Computed values

1. the reaction RhCl(CO)2* + SiCl3* → Rh(CO)2* + SiCl4* on Si-terminated MnP-type RhSi(011) (axes b < a < c): harmonic transition-state theory on r2SCAN+rVV10//rev-vdW-DF2 (remark: the same calculation in rev-vdW-DF2 missed its lab check on barriers; the path may rise further; only an estimate, as no saddle converged) log10 of the forward rate constant in s⁻¹ at 200 °C, per site at unit coverages 5.7, log10 of the forward rate constant in s⁻¹ at 300 °C, per site at unit coverages 7.3, log10 of the forward rate constant in s⁻¹ at 400 °C, per site at unit coverages 8.4, common logarithm of the rate constant of the back reaction in s⁻¹ per site, at 300 °C and unit coverages 13.1
2. reaction Mo(Cp)* → Mo* + (Cp)* on Si-terminated tetragonal MoSi2(112): harmonic transition-state theory on optB88-vdW//rev-vdW-DF2 (remark: the same calculation in rev-vdW-DF2 missed its lab check on barriers; a much lower path may exist) log10 of the forward rate constant in s⁻¹ at 200 °C -16.1, log10 of the forward rate constant in s⁻¹ at 300 °C -11.0, log10 of the forward rate constant in s⁻¹ at 400 °C -7.4
3. reaction Rh(MeCp)* + O* → Rh* + cyclo[C(CH3)(O)CHCHCHCH]* on Rh(111): harmonic transition-state theory on r2SCAN+rVV10//rev-vdW-DF2 (remark: the same calculation in rev-vdW-DF2 missed its lab check on barriers; the saddle is only one stage's, and another may be higher; a much lower path may exist; DFT didn't follow the whole path; the slab's lower magnetic state isn't used) log10 of the forward rate constant in s⁻¹ at 200 °C, per site at unit coverages -9.8, log10 of the forward rate constant in s⁻¹ at 300 °C, per site at unit coverages -5.9, log10 of the forward rate constant in s⁻¹ at 400 °C, per site at unit coverages -3.2, common logarithm of the rate constant of the back reaction in s⁻¹ per site, at 300 °C and unit coverages 5.4
4. the reaction CCHCCHCO* → CHCCHC* + CO* on Ir(111): harmonic transition-state theory on optB88-vdW//rev-vdW-DF2 (remark: the same calculation in rev-vdW-DF2 missed its lab check on barriers) log10 of the forward rate constant in s⁻¹ at 200 °C 6.3, log10 of the forward rate constant in s⁻¹ at 300 °C 7.6, log10 of the forward rate constant in s⁻¹ at 400 °C 8.5, common logarithm of the rate constant of the back reaction in s⁻¹ per site, at 300 °C and unit coverages 1.0
5. BF* + H* -> HF* + B* step on the Mo(111) slab: harmonic transition-state theory on rev-vdW-DF2 (remark: this method missed its lab check on barriers; only an estimate, as no saddle converged) log10 of the forward rate constant in s⁻¹ at 200 °C, per site at unit coverages -5.0, log10 of the forward rate constant in s⁻¹ at 300 °C, per site at unit coverages -1.9, log10 of the forward rate constant in s⁻¹ at 400 °C, per site at unit coverages 0.2, common logarithm of the rate constant of the back reaction in s⁻¹ per site, at 300 °C and unit coverages 10.3
6. CCHCHC(CC)CC* → CCHCHCCC* + C2* on Ru(10-11): harmonic transition-state theory on r2SCAN+rVV10//rev-vdW-DF2 (remark: the same calculation in rev-vdW-DF2 missed its lab check on barriers; the barrier may be far too high, as the path may not begin at the reactant's lowest pose) log10 of the forward rate constant in s⁻¹ at 200 °C 1.5, log10 of the forward rate constant in s⁻¹ at 300 °C 3.7, log10 of the forward rate constant in s⁻¹ at 400 °C 5.2, common logarithm of the rate constant of the back reaction in s⁻¹ per site, at 300 °C and unit coverages -1.7
7. the reaction Mo(N(CH3)2)2(NH2)* → Mo(N(CH3)2)2* + NH2* on Mo/N-terminated β-Mo2N(001): harmonic transition-state theory on r2SCAN+rVV10//rev-vdW-DF2 (remark: the same calculation in rev-vdW-DF2 missed its lab check on barriers) log10 of the forward rate constant in s⁻¹ at 200 °C 5.1, log10 of the forward rate constant in s⁻¹ at 300 °C 6.3, log10 of the forward rate constant in s⁻¹ at 400 °C 7.1, common logarithm of the rate constant of the back reaction in s⁻¹ per site, at 300 °C and unit coverages 5.6
8. surface reaction Ta(NH3)F5* → TaF5* + NH3* on the N termination of ε-phase TaN(10-11): harmonic transition-state theory on rev-vdW-DF2 (remark: this method missed its lab check on barriers; the barrier may be far too high, as the path may not begin at the reactant's lowest pose) log10 of the forward rate constant in s⁻¹ at 200 °C 0.3, log10 of the forward rate constant in s⁻¹ at 300 °C 2.8, log10 of the forward rate constant in s⁻¹ at 400 °C 4.5, common logarithm of the rate constant of the back reaction in s⁻¹ per site, at 300 °C and unit coverages -2.3
9. Ir(CH2CHCH2)(CO)* dissociation into Ir(CO)* and CH2CHCH2* on the Al/Ir-terminated IrAl(110) surface: harmonic transition-state theory on RPBE//rev-vdW-DF2 log10 of the forward rate constant in s⁻¹ at 200 °C -1.5, log10 of the forward rate constant in s⁻¹ at 300 °C 1.0, log10 of the forward rate constant in s⁻¹ at 400 °C 2.7, common logarithm of the rate constant of the back reaction in s⁻¹ per site, at 300 °C and unit coverages 5.2
10. *H2O + *Cl → *HCl + *OH on Co(0001): harmonic transition-state theory on optB88-vdW//rev-vdW-DF2 (remark: the same calculation in rev-vdW-DF2 missed its lab check on barriers) log10 of the forward rate constant in s⁻¹ at 200 °C, per site at unit coverages 1.9, log10 of the forward rate constant in s⁻¹ at 300 °C, per site at unit coverages 3.9, log10 of the forward rate constant in s⁻¹ at 400 °C, per site at unit coverages 5.3, common logarithm of the rate constant of the back reaction in s⁻¹ per site, at 300 °C and unit coverages 12.2
11. the reaction Al(CH3CH(CH2)CH3)3I* → Al(CH3CH(CH2)CH3)2I* + CH3CH(CH2)CH3* on Al-terminated γ-TiAl(110): harmonic transition-state theory on r2SCAN+rVV10//rev-vdW-DF2 (remark: the same calculation in rev-vdW-DF2 missed its lab check on barriers; the slab's lower magnetic state isn't used) log10 of the forward rate constant in s⁻¹ at 200 °C 6.5, log10 of the forward rate constant in s⁻¹ at 300 °C 7.5, log10 of the forward rate constant in s⁻¹ at 400 °C 8.2, common logarithm of the rate constant of the back reaction in s⁻¹ per site, at 300 °C and unit coverages 4.4
12. cleavage of bromine from surface-bound Al(CH3)BrCl, with Al(CH3)Cl and Br both staying adsorbed, on Al3Ti(110) terminated by aluminum: harmonic transition-state theory on r2SCAN+rVV10//rev-vdW-DF2 (remark: the same calculation in rev-vdW-DF2 missed its lab check on barriers) log10 of the forward rate constant in s⁻¹ at 200 °C 11.0, log10 of the forward rate constant in s⁻¹ at 300 °C 11.3, log10 of the forward rate constant in s⁻¹ at 400 °C 11.5, common logarithm of the rate constant of the back reaction in s⁻¹ per site, at 300 °C and unit coverages 12.2, log10 of the reactive sticking coefficient at 300 °C 0.0